Computed values

1. aqueous-phase Si–N bond cleavage of Si(OSiH₃)₂(NH₂)–NHSiH₃ (silicon oxynitride cluster) by HF₂⁻ in the presence of NH₄⁺, 3 further explicit waters, etchant at 1 mol/L, its parts already together, associative path: ωB97M-V/SMD//B3LYP-D4 (remark: this method missed its lab check) E_elec(RC) rel. to isolated reactants -42.1 kJ/mol, electronic energy of the first saddle point (Si–F bond formation) measured from the separated reactants -49.4 kJ/mol, ΔE_el (separated reactants → INT1 adduct) -112.2 kJ/mol, ΔE_el(TS2, Si–F formation) vs. separated reactants -72.7 kJ/mol, electronic energy ΔE of intermediate 2 (adduct) referenced to the free reactants -112.3 kJ/mol, electronic energy of the third saddle point (H transfer) relative to the separated-reactant limit -93.5 kJ/mol
2. antiparallel-stacked CdBr₂ bilayer in the AbC AcB configuration, sites lettered from the bottom, anions in capitals: rev-vdW-DF2 (remark: not checked against measurements; sensitive to the choice of valence shells) interlayer gap Δz between the interfacial atomic planes 3.160 Å
3. monoclinic ZrO₂, point defect Y_Zr, charge +1, spin 1, about C1 symmetry, nucleus: O with 3 Zr at 2.07 to 2.17 Å, 2.66 Å from the atom with the most spin: PBEsol on HSE06 geometries (remark: a lower, rearranged state exists) isotropic ¹⁷O hyperfine constant A_iso -3.46 MHz, ¹⁷O dipolar hyperfine coupling T (A∥ = a_iso + 2T) -6.97 MHz, electric quadrupole interaction constant eQV_zz/h of O-17 1.06 MHz, N↑ − N↓ in the atom's Voronoi cell 0.090 electrons
4. NbSi2 [P6222], interstitial B, under 1 bar each of B2H6 and H2, if no compound forms: r²SCAN (remark: not checked against measurements; beyond the dilute limit, so only a formal value) base-10 logarithm of the solid solubility of boron at 400 °C in atoms per matrix atom -1.8, base-10 logarithm of the solid solubility of boron at 800 °C in atoms per matrix atom 0.7
5. hydroxylated monoclinic HfO₂(-111) with terminal and bridging OH densities of 2.3 and 2.3 nm⁻² respectively, band of the symmetric Al-C stretch of CH2 bonded to Al and C (mixed with the Hf-O stretch of OH bonded to Al and Hf; one mode per cell) at the reacting site after the step O-H* + AlEt3 → O-AlEt2* + C2H6, 1.3 nm² cell: GGA-PBEsol (remark: the product may have lower forms) average interatomic distance in the bonds that stretch 2.004 Å
6. reaction TaBr* → Ta* + Br* on Al-terminated Al₃Ta(110) precovered with 6.5 Al per nm², 1.4 nm² cell: RPBE//rev-vdW-DF2 (remark: an adsorbed state may be short-lived; the barrier may be too high, as the path starts above the reactants' lowest state; the surface itself rearranges) E_a,rev (from separately adsorbed products) 0.17 eV
7. 2H-MoSe₂ [P6₃/mmc, No. 194], point defect Cu_Mo: r2SCAN+rVV10 net atomic charge of Cu from Bader analysis, defect charge state +1 0.47 e, net atomic charge of Cu from Bader analysis, defect charge state 0 0.48 e, net atomic charge of Cu from Bader analysis, defect charge state -1 0.48 e, net atomic charge of Cu from Bader analysis, defect charge state -2 0.48 e
8. layered perovskite Sr₄Ti₃O₁₀ (Ruddlesden-Popper) with 2 K in place of Sr and 2 Ta in place of Ti for every 2 formula units, lowest arrangement found, stress-free, space group C2, the ideal Ruddlesden-Popper cell's axes a ≤ b: LDA (remark: not checked against measurements; the Ruddlesden-Popper cell can't hold tilts that may lower it; the cell is polar, so this may be a frozen ferroelectric's response; includes local shifts around the defects) ionic polarization calculated from formal charges 6.2 μC/cm²
9. AlN, point defect Al_N, charge +4, atom: N with 5 Al at 1.93 to 2.07 Å, 2.1 Å from the defect: r2SCAN ΔSCF (remark: such values missed their lab check; metastable, as the same atoms form a lower defect) N 1s core-level shift (CLS) referenced to the ideal bulk crystal 2.65 eV, initial-state N 1s binding-energy shift with respect to the pristine crystal 2.96 eV, ΔE_B(N 1s) due to final-state effects (vs. the pristine host) -0.31 eV
10. In₂O₃ in the amorphous phase, In atom (neighbours O at 2.13, 2.18, 2.20, 2.25 and 2.29 Å; H at 1.89 Å; nearest metal In at 3.21 Å; 1.89 Å from the defect) at an O vacancy holding one H (charge +1; as H on metal; the missing O was bonded to 4 In; nearest metals In at 2.3 Å, In at 2.4 Å, In at 2.5 Å, In at 2.6 Å and In at 3.5 Å): LAK ΔSCF on r2SCAN geometries (remark: not checked against measurements; a learned potential made the glass; without the cell's charged background, about 0.2 eV higher per unit of positive charge) In 3d chemical shift in binding energy, referenced to the average of all In sites in the defect-free film -0.02 eV
11. bare, distorted (100) surface of cubic TaN, C atom (bonded to H, C and S, and to Ta of the surface; one of 2 alike) of intact adsorbed thiophene, coverage 0.65 per nm²: PBEsol ΔSCF on r2SCAN+rVV10 geometries (remark: its lab check passed, but had no case like this; the thin slab distorts; the surface is metastable, as it has a lower form; the slab is probably too thin, so it may be 0.4 eV off) C 1s core-level binding energy relative to E_F (calibrated against one experimental peak) 284.70 eV
12. non-polar orthorhombic (Pbcn) HfO2 with Ce on 6.25% of the cation sites, clamped to the polar phase's (001) plane at +1% biaxial strain, in its own lowest orientation, one quasi-random Hf30Ce2O64 cell: HSE06 on r2SCAN+rVV10 geometries (remark: not checked against measurements) energy relative to the polar orthorhombic Pca2_1 film 30.4 meV per formula unit
13. CoSi₂(597) slab, fluorite structure, unreconstructed, terrace ending in a whole Si-Co-Si layer, vicinal to (111), third lowest-energy edge termination in PBEsol at midway chemical potentials, whose least coordinated atom is Co with 4 neighbours, with 1 fewer Si atom per period than the crystal and its terraces would have: r2SCAN+rVV10 on rescaled PBEsol geometries (remark: not checked against measurements) γ_surf (chemical potentials midway between the pure elements' limits) 2.31 J/m²
14. GaAl3P4 [P-43m], interstitial C, an ordered alloy: DD-RSH-CAM (remark: a lower state may be missing; this method missed its lab check on levels) zero-phonon energy for electron capture at a centre of charge +1 1.56 eV, lattice reorganization energy λ (e⁻ capture, initial q = +1) 0.39 eV, mean phonon energy of the q → q − 1 electron-capture transition with q = +1 62 meV, Huang–Rhys factor S (lower bound, electron capture, q = +1) 6.3, classical ΔE_b for nonradiative electron capture at charge +1 0.86 eV, luminescence peak if a centre of charge +1 captures an electron radiatively 1.17 eV
15. adsorbate-free Rh (111) facet, surface Rh atom (bonded to H and 9 Rh; level with the adsorbate-free surface's top heavy atom; one of 3 alike) beside the adsorbed product of the step Et* → CH2=CH2* + H* (earlier: Et is adsorbed alone), coverage 1.01 per nm²: r2SCAN ΔSCF on r2SCAN+rVV10 geometries (remark: the product may have lower forms) Rh 3d5/2 core-level binding energy relative to E_F (calibrated against one experimental peak) 306.78 eV, Rh 3d5/2 chemical shift referenced to the substrate's own Rh 3d5/2 line -0.44 eV, Rh 3d5/2 CLS in the initial-state approximation, relative to the substrate peak -0.49 eV, final-state (screening) contribution to the Rh 3d5/2 binding energy shift from the substrate line 0.05 eV
16. gas-phase dissociation Nb(SiMe3)F4 → Nb(SiMe3)F3 + F: r2SCAN-D4//ωB97X-D3(BJ) (remark: not checked against measurements) bond dissociation energy D_0 5.55 eV